Calculated properties

formula	space group	case	theory	remark	result
HfAlC	P3	-	r2SCAN meta-GGA	-	energy of formation -0.65 eV/atom
Co2RuBe3	C2/m	(10-1) surface	r2SCAN meta-GGA	-	surface energy 2.63 J/m2
tetragonal MnCo₈	I4/mmm	-	r2SCAN meta-GGA	-	net moment 2.00 μB/atom
monoclinic Mn₂Sc₂Se₅	Cm	-	r2SCAN+rVV10	-	energy of formation -1.49 eV/atom
tetragonal In₃WN₅	I4̄2d	-	r2SCAN meta-GGA	-	energy of formation -0.10 eV/atom
orthorhombic KBa₃CrTiRu₂O₁₂	Cmme	-	r2SCAN meta-GGA	-	shear modulus 111 GPa; Young's modulus 275 GPa
triclinic MnF₆	P1̄	-	r2SCAN+U+rVV10	-	gain of the lowest order found, collinear or not, over the try's own 0.0 meV per magnetic atom; gain of a non-collinear order with the crystal held 0.0 meV per magnetic atom; gain of a non-collinear order over the lowest collinear one 0.0 meV per magnetic atom; gain of a non-coplanar order over the lowest flat or collinear one 0.0 meV per magnetic atom; lead of the lowest order, collinear or not, over parallel spins 0.0 meV per magnetic atom; magnetisation with spins free to turn 0.14 T
orthorhombic ThFe₁₀Ge₂	Immm	-	r2SCAN meta-GGA	-	energy of formation -0.11 eV/atom
U3N5	P21/c	-	r2SCAN meta-GGA	-	energy of formation -1.65 eV/atom
tetragonal NbPdZn₂	P4mm	-	r2SCAN meta-GGA	-	energy of formation -0.33 eV/atom
VSCl	I41md	-	r2SCAN+rVV10	-	volume 20.8 Å³/atom
tetragonal Ag₂HgGeTe₄	P4̄2c	-	r2SCAN+rVV10	-	volume 31.7 Å³/atom
berndtite (SnS₂)	P3̄m1	scheme: MBD-FI, parts: layers	HSE06 without dispersion (on r2SCAN+rVV10's structures)	-	exfoliation energy in HSE06 without a dispersion term -2.3 meV/Å²
orthorhombic Nb₂Rh₂B₃	Cmcm	-	r2SCAN meta-GGA	-	net moment 0.00 μB/atom
tetragonal La₃V₄Fe₃	P4/nmm	-	r2SCAN meta-GGA	-	density 6.09 g/cm³; energy above competing phases 178 meV/atom; cohesive energy 4.34 eV/atom; states at Fermi level 0.88 per eV per atom
trigonal ZnScO₂	P3m1	-	r2SCAN meta-GGA	-	density 4.72 g/cm³; energy above competing phases 110 meV/atom; cohesive energy 5.51 eV/atom; states at Fermi level 0.05 per eV per atom
monoclinic ZnP₄	P2₁/c	-	r2SCAN meta-GGA	the crystal is unstable	energy to give off solid Zn 0.74 eV per Zn atom
tetragonal HfNbO₄	I4₁md	-	r2SCAN meta-GGA	-	net moment 0.00 μB/atom
monoclinic Sr₂RhSe₃F	P2₁/c	-	r2SCAN meta-GGA	-	volume 24.3 Å³/atom
orthorhombic NbPd₃Te₃	Pnma	-	r2SCAN+rVV10	-	density 8.77 g/cm³; energy above competing phases 35 meV/atom; cohesive energy 4.38 eV/atom; states at Fermi level 0.47 per eV per atom
monoclinic Ba₂Ti₂Te₅	P2₁/m	-	r2SCAN meta-GGA	the magnetic order is undecided	largest atomic moment 0.96 μB; magnetisation 0.07 T; lead of parallel spins over the best other order 0.0 meV per magnetic atom
orthorhombic AgScIr₂O₆	Cmmm	-	r2SCAN meta-GGA	-	volume 10.8 Å³/atom
alpha-KNO₃	Pnma	-	HSE06 hybrid DFT	-	computed band gap 4.96 eV
Sr2Ru2O7	Ima2	-	r2SCAN meta-GGA	-	shear modulus 81 GPa; Young's modulus 207 GPa
triclinic Si₂Se₃	P1̄	-	r2SCAN+rVV10	-	density 3.65 g/cm³; energy above competing phases 0 meV/atom; cohesive energy 4.00 eV/atom
TaAs	P63/mmc	-	r2SCAN meta-GGA	-	density 12.11 g/cm³; cohesive energy 5.61 eV/atom; states at Fermi level 0.165 per eV per atom
monoclinic NaCrP₂S₆	P2₁/c	-	r2SCAN meta-GGA	-	largest atomic moment 2.70 μB; magnetisation 0.00 T; lead of parallel spins over the best other order -20 meV per magnetic atom
Na2MgPb	P4/nmm	(101) surface	r2SCAN meta-GGA	-	work function 2.22 eV
cubic TiV₂O₄(310) surface	Fd3̄m	-	r2SCAN+U	-	surface energy 1.67 J/m2
monoclinic La₂ZnNiS₆	Pc	-	r2SCAN+rVV10	-	volume 20.7 Å³/atom
orthorhombic Ti₃PtP₂	Cmcm	-	r2SCAN+rVV10	-	net moment 0.00 μB/atom
cubic Ti₃MoMn₄	Im3̄m	-	r2SCAN meta-GGA	-	bulk modulus 178 GPa